First-principles data

the gas-phase reaction AlCl2(OiPr) → AlCl2 + OiPr by PBE0-D3(BJ) => Al-L bond length in the reactant (L = leaving ligand, bound through O) 1.663 Å, Σ(Wiberg-Mayer bond orders) to the leaving ligand 0.83, relaxed force constant of the dissociating bond 435 N/m, Q_Bader(L), L = leaving ligand, reactant geometry -0.82 e, De (frozen fragment geometries) 466 kJ/mol
the gas-phase reaction Al(NMe2)2(OH) → Al(NMe2)2 + OH by PBE0-D3(BJ) => Al-L bond length in the reactant (L = leaving ligand, bound through O) 1.701 Å, Σ(Wiberg-Mayer bond orders) to the leaving ligand 0.79, relaxed force constant of the dissociating bond 385 N/m, Q_Bader(L), L = leaving ligand, reactant geometry -0.85 e, De (frozen fragment geometries) 529 kJ/mol
gas-phase reaction AlMe2(dmae) → AlMe2 + dmae, dmae: 2-dimethylaminoethoxo by PBE0-D3(BJ) => Al-L bond length in the reactant (L = leaving ligand, bound through O) 1.760 Å, Al-L bond length in the reactant (L = leaving ligand, bound through N) 2.079 Å, Σ(Wiberg-Mayer bond orders) to the leaving ligand 1.02, Q_Bader(L), L = leaving ligand, reactant geometry -0.84 e, De (frozen fragment geometries) 591 kJ/mol
the gas-phase reaction AlMeCl2(OH2) → AlMeCl2 + H2O by PBE0-D3(BJ) => Al-L bond length in the reactant (L = leaving ligand, bound through O) 1.979 Å, Σ(Wiberg-Mayer bond orders) to the leaving ligand 0.33, relaxed force constant of the dissociating bond 103 N/m, Q_Bader(L), L = leaving ligand, reactant geometry 0.00 e, De (frozen fragment geometries) 126 kJ/mol
gas-phase reaction AlMe2(OtBu) → AlMe2 + OtBu by PBE0-D3(BJ) => Al-L bond length in the reactant (L = leaving ligand, bound through O) 1.693 Å, Σ(Wiberg-Mayer bond orders) to the leaving ligand 0.83, relaxed force constant of the dissociating bond 386 N/m, Q_Bader(L), L = leaving ligand, reactant geometry -0.85 e, De (frozen fragment geometries) 485 kJ/mol
gas-phase reaction AlMe2(OAc) → AlMe2 + OAc by PBE0-D3(BJ) => Al-L bond length in the reactant (L = leaving ligand, bound through O) 1.917 Å, Σ(Wiberg-Mayer bond orders) to the leaving ligand 0.79, Q_Bader(L), L = leaving ligand, reactant geometry -0.88 e, De (frozen fragment geometries) 581 kJ/mol
gas-phase reaction AlCl2(OCH2CF3) → AlCl2 + OCH2CF3 by PBE0-D3(BJ) => Al-L bond length in the reactant (L = leaving ligand, bound through O) 1.719 Å, Σ(Wiberg-Mayer bond orders) to the leaving ligand 0.64, relaxed force constant of the dissociating bond 346 N/m, Q_Bader(L), L = leaving ligand, reactant geometry -0.85 e, De (frozen fragment geometries) 498 kJ/mol
gas-phase reaction AlF(OH)2 → AlF(OH) + OH by PBE0-D3(BJ) => Al-L bond length in the reactant (L = leaving ligand, bound through O) 1.682 Å, Σ(Wiberg-Mayer bond orders) to the leaving ligand 0.81, relaxed force constant of the dissociating bond 424 N/m, Q_Bader(L), L = leaving ligand, reactant geometry -0.84 e, De (frozen fragment geometries) 523 kJ/mol